harmonic transition-state theory on RPBE//rev-vdW-DF2 gives surface decomposition of CH₃CH(CH₃)CH₃* to CH₃CH(CH₂)CH₃* + H* on the Al termination of NiAl(100) a log10 kb (s⁻¹ per site, unit coverages) at 300 °C of 0.0 and a log10 of the fraction of gas-phase collisions with the surface that lead to reaction at 300 °C of -14.0.

harmonic transition-state theory on rev-vdW-DF2 predicts that the reaction Rh(EtCp)(cod)* → Rh(cyclo[C(CHCH3)CHCHCHCH])(cod)* + H* on Rh(100) (cod: 1,5-cyclooctadiene) (remark: this method missed its lab check on barriers; an adsorbate's ring lies on the surface, and has nearly left its metal) has a log10 kb (s⁻¹ per site, unit coverages) at 300 °C of -6.9.

harmonic transition-state theory on optB88-vdW//rev-vdW-DF2 gives the reaction Al(C2H5)* + H* → Al* + C2H6* on Al/Cu-terminated η2-CuAl(001) (axes b < c < a) (remark: the same calculation in rev-vdW-DF2 missed its lab check on barriers) a log10 kb (s⁻¹ per site, unit coverages) at 300 °C of -0.2.

harmonic transition-state theory on rev-vdW-DF2 predicts that Si₂H₆(ads) → 2 SiH₃(ads) on Ru(101̄5) with 8.9 preadsorbed O atoms per nm² (periodic surface cell of 1.35 square nanometres) (remark: this method missed its lab check on clean surfaces' barriers; the layer rearranges into a higher form than its reference, and a lower one may exist; the search may have missed a lower arrangement of the layer) has a log10 kb (s⁻¹ per site, unit coverages) at 300 °C of -13.6 and a log10 γ (reaction probability per gas-phase collision with the surface, no blocking by the layer, 300 °C) of 0.0.

harmonic transition-state theory on rev-vdW-DF2 predicts that SiCl₂(ads) → SiCl(ads) + Cl(ads) on CoSi₂(111) (Si termination, O precoverage 10.8 nm⁻²) (periodic surface cell of 1.12 square nanometres) (remark: this method missed its lab check on clean surfaces' barriers; the surface itself rearranges; the layer rearranges into a lower form than its reference; an adsorbed state may be short-lived; the layer has a lower arrangement that the search missed; may include a further rebuilding of the surface; only an estimate, as no saddle converged; may be too fast, as any rise to the separated fragments isn't counted) has a log10 kb (s⁻¹ per site, unit coverages) at 300 °C of 4.0.

harmonic transition-state theory on r2SCAN+rVV10//rev-vdW-DF2 gives SiHCl₃* → SiHCl₂* + Cl* on Co/Si-terminated CoSi(100) with 3.2 Me-amd per nm² (1.56 nm² cell, Me-amd: N,N'-dimethylacetamidinate) (remark: the same calculation in rev-vdW-DF2 missed its lab check on clean surfaces' barriers; the layer rearranges into a lower form than its reference; the layer has a lower arrangement that the search missed; the barrier may be too low, as DFT didn't follow the whole path; the slab's lower magnetic state isn't used) a log10 kb (s⁻¹ per site, unit coverages) at 300 °C of 1.4.

harmonic transition-state theory on RPBE//rev-vdW-DF2 gives the reaction CH3CHCHNCH3* → CH3CCHNCH3* + H* on Al/Cu-terminated θ-CuAl2(101) (remark: the surface itself rearranges) a log10 kb (s⁻¹ per site, unit coverages) at 300 °C of 5.4.

harmonic transition-state theory on rev-vdW-DF2 gives the reaction MoHF5* → MoF5* + H* on Mo(110) (remark: this method missed its lab check on barriers; the saddle is mainly another motion than the bond's breaking) a log10 kb (s⁻¹ per site, unit coverages) at 300 °C of 0.6.

harmonic transition-state theory on RPBE//rev-vdW-DF2 gives the reaction HI* → H* + I* on Ir(111) precovered with 1.9 (MeCp) per nm² (periodic surface cell of 1.61 square nanometres) (remark: the saddle is mainly another motion than the bond's breaking) a log10 kb (s⁻¹ per site, unit coverages) at 300 °C of -2.5.

harmonic transition-state theory on r2SCAN+rVV10//rev-vdW-DF2 gives RuH₂(PF₃)₄* → RuH₂(PF₃)₃* + PF₃* on Al/Ru-terminated RuAl(110) (remark: the same calculation in rev-vdW-DF2 missed its lab check on barriers; only an estimate, as no saddle converged; the slab's lower magnetic state isn't used) a log10 kb (s⁻¹ per site, unit coverages) at 300 °C of -17.1 and a log10 of the fraction of gas-phase collisions with the surface that lead to reaction at 300 °C of 0.0.

harmonic transition-state theory on r2SCAN+rVV10//rev-vdW-DF2 predicts that CHCCHCC* dissociation to CHCC* and CHC* on Al–Ir-terminated IrAl(110) with an adlayer of 15.6 Al atoms nm⁻² (periodic surface cell of 1.02 square nanometres) (remark: the same calculation in rev-vdW-DF2 missed its lab check on clean surfaces' barriers; the surface itself rearranges; the barrier may be too high, as the path starts above the reactants' lowest state; the products may have a lower form, or attract) has a log10 kb (s⁻¹ per site, unit coverages) at 300 °C of 7.3.

harmonic transition-state theory on optB88-vdW//rev-vdW-DF2 gives surface decomposition of SiBr₃CH₃* to SiBr₂CH₃* + Br* on the Si termination of Mo₅Si₃(110) (remark: the same calculation in rev-vdW-DF2 missed its lab check on barriers; DFT didn't follow the whole path) a log10 kb (s⁻¹ per site, unit coverages) at 300 °C of -4.3 and a log10 of the fraction of gas-phase collisions with the surface that lead to reaction at 300 °C of -2.9.

harmonic transition-state theory on RPBE//rev-vdW-DF2 gives SiH₃Cl(ads) → SiH₂Cl(ads) + H(ads) on C54 TiSi₂(111) (Si termination, CH₃CH(CH₃)O precoverage 4.4 nm⁻²) (periodic surface cell of 1.36 square nanometres) (remark: the surface itself rearranges; the layer rearranges into a higher form than its reference, and a lower one may exist; the layer has a lower arrangement that the search missed; counts from the reactant's rearranged layer; the top may be too high, as its layer is in a higher form than the reactant's; the search may have missed a lower arrangement of the layer) a log10 kb (s⁻¹ per site, unit coverages) at 300 °C of 12.3.

harmonic transition-state theory on rev-vdW-DF2 gives the reaction HfCp2(NH)* → HfCp(NH)* + (Cp)* on Hf/N-terminated HfN(100) (remark: this method missed its lab check on barriers) a log10 kb (s⁻¹ per site, unit coverages) at 300 °C of 8.2.

harmonic transition-state theory on RPBE//rev-vdW-DF2 gives the reaction SiCl* → Cl* + Si* on Si-terminated tetragonal WSi2(112) precovered with 14.5 Si per nm² (periodic surface cell of 1.24 square nanometres) (remark: the surface itself rearranges; the search may have missed a lower arrangement of the layer) a log10 kb (s⁻¹ per site, unit coverages) at 300 °C of 1.5.

harmonic transition-state theory on optB88-vdW//rev-vdW-DF2 predicts that the reaction SiH₄* → SiH₃* + H* on Si-terminated PtSi(011) (axes b < a < c) precovered with 15.8 Si per nm² (periodic surface cell of 1.58 square nanometres) (remark: the same calculation in rev-vdW-DF2 missed its lab check on clean surfaces' barriers; the surface itself rearranges; the layer rearranges into a lower form than its reference; an adsorbed state may be short-lived; the search may have missed a lower arrangement of the layer) has a log10 kb (s⁻¹ per site, unit coverages) at 300 °C of -5.0.

harmonic transition-state theory on r2SCAN+rVV10//rev-vdW-DF2 predicts that Si₂H₆(ads) → SiH₃SiH₂(ads) + H(ads) on Mo₃Si(110) (Si termination, Br precoverage 7.4 nm⁻²) (periodic surface cell of 1.35 square nanometres) (remark: the same calculation in rev-vdW-DF2 missed its lab check on clean surfaces' barriers; the layer rearranges into a higher form than its reference, and a lower one may exist; an adsorbed state may be short-lived) has a log10 kb (s⁻¹ per site, unit coverages) at 300 °C of 6.6.

harmonic transition-state theory on RPBE//rev-vdW-DF2 predicts that SiH₂Cl₂(ads) → SiH₂Cl(ads) + Cl(ads) on iPr-dad-precovered (0.6 nm⁻²) Ni/Si-terminated NiSi(111) (1.54 nm² cell, iPr-dad: 1,4-diisopropyl-1,4-diazabutadiene) (remark: the path may rise further; only an estimate, as no saddle converged) has a log10 kb (s⁻¹ per site, unit coverages) at 300 °C of -1.4 and a log10 γ (reaction probability per gas-phase collision with the surface, no blocking by the layer, 300 °C) of -8.3.

harmonic transition-state theory on rev-vdW-DF2 predicts that the reaction Si2H6* → 2 SiH3* on Ni-terminated δ-Ni2Si(100) (axes b < a < c) precovered with 5.7 Cl per nm² (1.05 nm² cell) (remark: this method missed its lab check on clean surfaces' barriers; a lower path, on which other bonds change too, may exist) has a log10 kb (s⁻¹ per site, unit coverages) at 300 °C of -6.2 and a log10 γ (reaction probability per gas-phase collision with the surface, no blocking by the layer, 300 °C) of -0.5.

harmonic transition-state theory on RPBE//rev-vdW-DF2 gives the reaction SiH3Cl* → SiH3* + Cl* on Si-terminated NiSi2(111) precovered with 1.7 PF3 per nm² (1.15 nm² cell) (remark: an adsorbed state may be short-lived; only an estimate, as no saddle converged) a log10 kb (s⁻¹ per site, unit coverages) at 300 °C of -2.8.